formula  space group  method  hole mass (along a) [m_e]  hole mass (along c) [m_e]  hole mass (along b) [m_e]
InK2CsP2  Ibam  r2SCAN+rVV10  1.8  2.5  4.1